Calculated properties

formula	space group	case	theory	remark	result
InGaZnO<sub>4</sub>	P2/m	point defect Se<sub>O</sub>, Ga and Zn ordered in rows, charge +1, spin 1/2, on the O site with 2 Ga and 2 Zn at a mean 2.03 Å, about Cs symmetry, nucleus: O with 1 Zn at 1.94 Å and 3 In at 2.17 to 2.18 Å, 2.96 Å from the atom with the most spin	HSE06	this charge is never the stable one	isotropic ¹⁷O hyperfine coupling a -23.0 MHz; axial ¹⁷O hyperfine coupling b (A∥ = a + 2b) -11.6 MHz; quadrupole coupling eQVzz/h of ¹⁷O -1.23 MHz; field-gradient asymmetry η 0.14; net spin on the atom (in its Voronoi cell) 0.071 electrons; net s spin on the atom (in its PAW sphere) 0.003 electrons
MgO	-	point defect N<sub>O</sub>, in its lowest form at each charge	HSE06	the supercell may bias an open shell's anisotropy; not checked against measurements	slope of the formation energy with tensile biaxial strain in the (001) plane (charge +1, Fermi level at the valence band top) -63 meV/%; slope of the formation energy with tensile strain under uniaxial stress along [110] (charge +1, Fermi level at the valence band top, minimum over orientations) -54 meV/%; slope of the formation energy with tensile strain under uniaxial stress along [110] (charge +1, Fermi level at the valence band top, maximum over orientations) -5 meV/%
ScRh3	Pm-3m	(110) top surface, current along [001], single crystal with fully diffuse surfaces	r2SCAN + a Boltzmann size-effect model	not checked against measurements; its bulk resistivity comes from a calculation that missed its lab check	square-wire resistivity at 295 K (5 nm wide) 31.2 μΩ cm; square-wire resistivity at 295 K (10 nm wide) 22.5 μΩ cm; square-wire resistivity at 295 K (20 nm wide) 18.2 μΩ cm
Si	Fd-3m	Sn_Si at the (111) intrinsic stacking fault, charge 0, relative to its site in the bulk	HSE06 on r2SCAN geometries (VASP)	not checked against measurements	site energy (0.4 Å from the fault's middle, in hexagonal stacking) -0.065 eV; site energy (2.8 Å from the fault's middle, in hexagonal stacking) -0.047 eV
pristine Mo(110)	-	N atom (in C2H6N; bonded to 2 C, and to 2 Mo of the surface) of the adsorbed product of the step SiMe3* → SiMe2* + Me* (earlier: SiMe3(NMe2) dissociates at its bond to NMe2), coverage 0.89 per nm²	r2SCAN ΔSCF on r2SCAN+rVV10 geometries	its lab check passed, but had no case like this; the product may have lower forms	core-level N 1s binding energy (from the Fermi level, calibrated to one measured line) 398.44 eV
post-reactive complex for SiH<sub>2</sub>Cl<sub>2</sub> + Al(C<sub>2</sub>H<sub>5</sub>)<sub>3</sub> → SiHCl<sub>2</sub>CH<sub>2</sub>CH<sub>3</sub> + AlH(C<sub>2</sub>H<sub>5</sub>)<sub>2</sub> (ligand exchange, gas phase)	-	singlet	ωB97X-D3(BJ)	-	Al-H distance (bond that the reaction forms) 1.61 Å; Al-H Mayer bond order (bond that the reaction forms) 0.88
amorphous Al<sub>2</sub>O<sub>3</sub> surface bearing 7.2 OH groups per nm²	-	full inhibitor layer of phenol (bound by phenol + OH* → C6H5O* + H2O), 1.11 nm² cell, 3.6 molecules per nm²	ωB97M-V//r2SCAN+rVV10	r2SCAN+rVV10 missed its lab check on layers' densities and losses; one patch of a glass that a learned potential made; the slab has a lower form	mean reaction energy per molecule -0.50 eV; reaction energy of putting back the most weakly held molecule -0.44 eV
amorphous SiO2	-	reaction Si-O + HF → Si-F + H-O of one molecule with one Si-O bond, at one 1.62 Å bond picked as typical, with the attacked Si bonded to 4 O, and the leaving O to 2 Si at an angle of 128° to the bond, before the molecule comes	r2SCAN+rVV10	a learned potential made the glass	Bader charge of the attacked Si 3.27 e; Bader charge of the leaving O -1.63 e
5-atom tin cluster on the (110) surface of tungsten	-	lowest form found, unreacted with the surface	r2SCAN+rVV10	this method missed its lab check	binding energy per atom against isolated adatoms (positive if bound) 0.13 eV; energy to detach one atom as an isolated adatom 0.01 eV; binding energy per atom against free atoms (positive if bound) 4.82 eV; energy to split into adsorbed clusters of 3 and 2 atoms -0.02 eV
reaction Ru(chd)* → Ru(cyclo[CH2CHCHCHCHCH])* + H* on Ru/Si-terminated CsCl-type RuSi(110)	-	chd: 1,3-cyclohexadiene	harmonic transition-state theory on rev-vdW-DF2	this method missed its lab check on barriers; the barrier may be too low, as DFT didn't follow the whole path	log10 of the forward rate constant in s⁻¹ (200 °C) 9.7; log10 of the forward rate constant in s⁻¹ (300 °C) 10.3; log10 of the forward rate constant in s⁻¹ (400 °C) 10.8; log10 of the backward rate constant in s⁻¹ (300 °C, per site at unit coverages) 9.6
4H-SiC(0001) surface with each topmost Si atom capped by one H atom	-	surface Si atom (bonded to 3 C, and to O and Ru of the adsorbate; 0.1 Å above the adsorbate-free surface's top heavy atom; one of 2 alike) beside reacted RuO4 (split into ORu (on C and Si) and 3 × OH (with H from the slab, on Si)), coverage 1.02 per nm²	r2SCAN+rVV10	other products may be lower	shortest bond length Si-C 1.87 Å; longest bond length Si-C 2.00 Å; bond length Si-O (to the adsorbate) 1.76 Å; bond length Si-Ru (to the adsorbate) 2.33 Å
gaseous MoI3	-	name: molybdenum triiodide	ωB97M-V//ωB97X-D3(BJ)	-	Mo 4d share of the extra electron's orbital in the relaxed anion 58 %; I 5p share of the extra electron's orbital in the relaxed anion 39 %; root-mean-square radius of the extra electron's orbital in the relaxed anion 2.1 Å
gas-phase reaction MoCl5(SH) → MoCl5 + SH	-	-	ωB97M-V//PBE0-D3(BJ)	not checked against measurements; unsure, as CCSD(T) disagrees	bond dissociation enthalpy at 298 K 46.6 kJ/mol; Gibbs energy of reaction at 298 K and 1 bar 1 kJ/mol; Gibbs energy of reaction at 500 K and 1 bar -31 kJ/mol; Gibbs energy of reaction at 700 K and 1 bar -62 kJ/mol
the gas-phase dissociation iPr-fmd⁻ → (CH3)2CHNCNCH(CH3)2⁻ + H	-	parent molecule: the neutral radical of the N,N'-diisopropylformamidinato ligand	ωB97M-V//ωB97X-D3(BJ)	not checked against measurements	dissociation energy at 0 K 3.88 eV
dissociation of CrCl<sub>2</sub> into CrCl and Cl in the gas phase	-	-	B2GP-PLYP-D3(BJ)//ωB97X-D3(BJ)	not checked against measurements	bond dissociation energy at 0 K 3.75 eV
wurtzite AlN with Nd on 25% of the cation sites	-	stress-free, one quasi-random Al36Nd12N48 cell, lowest unconstrained path found for polarization reversal in 48 formula units	HSE06 on r2SCAN+rVV10 geometries	not checked against measurements	switching barrier 50.3 meV per formula unit
the aqueous conversion of [In(C8H5O4)(OH)(H2O)4]⁺ (octahedral, singlet, ligand bound by 1 carboxyl O, protonated at carboxyl O) to [In(C8H5O4)(OH)(H2O)3]⁺ (octahedral, singlet, ligand bound by 2 carboxyl O, protonated at carboxyl O)	-	balanced by liquid water; ligand, in any protonation state: phthalate	r2SCAN-D4/SMD//B3LYP-D4 with no outer waters	not checked against measurements	standard Gibbs energy change at 25 °C 1.0 kJ/mol
Nb2C	Pnma	r2SCAN structure, axes b < c < a	PBEsol + Boltzmann transport with a constant relaxation time	the same calculation in r2SCAN missed its lab check on Hall coefficients for a constant mean free path	ordinary weak-field Hall coefficient at 295 K (negative if electron-like) (field along a) -13.8 ×10⁻¹⁰ m³/C; ordinary weak-field Hall coefficient at 295 K (negative if electron-like) (field along b) -50.5 ×10⁻¹⁰ m³/C; ordinary weak-field Hall coefficient at 295 K (negative if electron-like) (field along c) -17.2 ×10⁻¹⁰ m³/C; ordinary weak-field Hall coefficient at 295 K (negative if electron-like) (averaged over directions) -27.2 ×10⁻¹⁰ m³/C
OH-terminated m-HfO<sub>2</sub>(-111) (terminal OH: 2.3 nm⁻², bridging OH: 2.3 nm⁻²)	-	surface O atom (bonded to Hf, and to S of the adsorbate; accepting an H bond from O; 0.2 Å above the adsorbate-free surface's top heavy atom) beside reacted SOCl2 (split into ClOS (on Hf and O) and Cl (on Hf)), coverage 0.76 per nm²	r2SCAN ΔSCF on r2SCAN+rVV10 geometries	its lab check passed, but had no case like this; other products may be lower	core-level O 1s binding energy (from the vacuum level of the adsorbate-free surface, calibrated to one measured line) 537.92 eV; core-level O 1s binding-energy shift (relative to the substrate's own line) 2.72 eV; initial-state part of the O 1s shift (relative to the substrate's own line) 2.07 eV; final-state (screening) part of the O 1s shift (relative to the substrate's own line) 0.65 eV
reaction NbCp(CO)4* → NbCp(CO)3* + CO* on Si-terminated NbSi2(10-12)	-	-	optB88-vdW//rev-vdW-DF2	the same calculation in rev-vdW-DF2 missed its lab check	activation barrier from the adsorbed reactant 0.34 eV; energy of the transition state relative to the gas-phase reactant -1.16 eV
the gas-phase dissociative ionization e⁻ + IrClBr → IrBr + Cl⁺ + 2 e⁻	-	-	CCSD(T)//ωB97X-D3(BJ)	not checked against measurements	thermochemical threshold energy at 0 K 16.82 eV
slab model of the orthorhombic Pca21 HfO<sub>2</sub> (100) surface (free-standing, 6 cation layers)	-	polar axis c, 1×2 cell, bare, doped with 2 Al for Hf and 1 O vacancy per 51 Å² cell, dopants in the middle layers	r2SCAN+rVV10	not checked against measurements; the doped film is only metastable; the k-mesh can miss a band edge	ionisation energy (face with the higher vacuum level) 7.67 eV; ionisation energy (face with the lower vacuum level) 7.34 eV; electron affinity (face with the higher vacuum level) 3.58 eV; electron affinity (face with the lower vacuum level) 3.25 eV; theoretical band gap (counting any surface states) 4.09 eV
an O vacancy near the interface of amorphous HfO2 on amorphous InGaZn4O7	-	0.9 Å into the amorphous InGaZn4O7 from interface 2, total charge 0, reaction: the O vacancy + H2 → 2 H on its cations	HSE06	one path at one site in one model; an end point may not be fully relaxed; more than one step, with one saddle converged; not checked against measurements	energy of the transition state relative to the neutral site alone and H2 in the gas 1.20 eV
free pair of neutral krypton and cesium atoms	-	lowest electronic state found, classical scattering by the repulsive part of the potential, Kr striking Cs at rest, by laboratory energy	scalar-relativistic r2SCAN	not checked against measurements	nuclear stopping cross section (at 163 eV) 472 eV Å²; nuclear stopping cross section (at 489 eV) 827 eV Å²; nuclear stopping cross section (at 1631 eV) 1450 eV Å²; nuclear stopping cross section (at 4892 eV) 2270 eV Å²
β-Ga<sub>2</sub>O<sub>3</sub>	C2/m	point defect C<sub>O</sub>, charge +3, spin 1/2, on the O site with 3 Ga at a mean 1.91 Å, about C1 symmetry, nucleus: Ga with 3 O at 1.81 to 1.86 Å and 1 C at 2.01 Å, 2.01 Å from the atom with the most spin	DD-PBE0 on HSE06 geometries	this charge is never the stable one; the isotropic part lacks core polarization	isotropic ⁶⁹Ga hyperfine coupling a 52.1 MHz; axial ⁶⁹Ga hyperfine coupling b (A∥ = a + 2b) 15.5 MHz
the reaction CHCHC* → CHC* + CH* on Al-terminated γ-TiAl(110)	-	-	optB88-vdW//rev-vdW-DF2	the same calculation in rev-vdW-DF2 missed its lab check	activation barrier from the adsorbed reactant 0.45 eV
a bilayer of α-In2Se3 (fourfold side down) midway between AbBcA BcCaB and AbBcA CaAbC stacking	-	sites lettered from the bottom, anions in capitals	optB86b-vdW	not checked against measurements; rough, as the gap is nearly or fully closed; a layer's own planes slip at some shifts, so it may keep its form only by symmetry	electrostatic potential step (vacuum above minus below) -1914.2 mV
loss of one O atom from adsorbed CHCHCHCO to the Cu(111) surface, leaving CHCHCHC* and O*	-	-	harmonic transition-state theory on optB88-vdW//rev-vdW-DF2	the same calculation in rev-vdW-DF2 missed its lab check on barriers	log10 of the forward rate constant in s⁻¹ (200 °C) -2.8; log10 of the forward rate constant in s⁻¹ (300 °C) -0.1; log10 of the forward rate constant in s⁻¹ (400 °C) 1.9; log10 of the backward rate constant in s⁻¹ (300 °C, per site at unit coverages) 5.9
vacancy-compensated Ga-doped Pca2₁ Hf<sub>0.5</sub>Zr<sub>0.5</sub>O<sub>2</sub>, Ga on 12.5% of cation sites and vacancies on 3.12% of O sites	-	stress-free, one quasi-random Hf14Zr14Ga4O62 cell, lowest unconstrained path found for polarization reversal in 32 formula units	r2SCAN	not checked against measurements	switching barrier 67.3 meV per formula unit
MoSi<sub>2</sub>(110) surface step MoO<sub>2</sub>Cl<sub>2</sub>(a) → MoOCl<sub>2</sub>(a) + O(a) (tetragonal phase, Mo/Si-terminated)	-	-	rev-vdW-DF2	it probably has a faster way to split	Mo-O distance in the transition state (breaking bond) 2.28 Å; magnitude of the transition state's imaginary frequency (rigid slab) 133 cm-1; net Bader charge on the adsorbate in the transition state -2.14 e; zero-point correction to the forward barrier -0.03 eV
free pair of neutral niobium and silver atoms	-	lowest electronic state found	scalar-relativistic r2SCAN	-	energy of the next electron configuration found above the lowest (2.2 Å apart) 0.06 eV; energy of the next electron configuration found above the lowest (2.4 Å apart) 0.01 eV
gaseous TiMeF3	-	name: trifluoro(methyl)titanium	ωB97M-V//ωB97X-D3(BJ)	not checked against measurements	vertical ionization energy 11.28 eV; adiabatic ionization energy 10.31 eV; vertical electron affinity 0.56 eV; adiabatic electron affinity 1.38 eV; anion vertical detachment energy 2.11 eV